Computed values

transition-state theory on ωB97M-V//r²SCAN+rVV10 with a CCSD(T) cluster correction run on Si(100)-(2×1), with one F on each dimer atom, etch step (*Si)SiF3 + HF(g) → *SiH + SiF4(g) (HF breaking the last Si-Si back bond; once the site has reacted with 2 F2), 1.18 nm² cell (remark: r2SCAN+rVV10 missed its lab check on barriers) finished: log10 of the rate of passing over the activation barrier in s⁻¹ per available site, gas reactant at 1 Torr, 25 °C = -23.1, log10 of the rate of passing over the activation barrier in s⁻¹ per available site, gas reactant at 1 Torr, 250 °C = -12.2, log10 of the rate of passing over the activation barrier in s⁻¹ per available site, gas reactant at 1 Torr, 600 °C = -6.3, log10 of the rate coefficient in s⁻¹ for crossing the activation barrier from the adsorbed state, 25 °C = -16.8, log10 of the rate coefficient in s⁻¹ for crossing the activation barrier from the adsorbed state, 250 °C = -4.5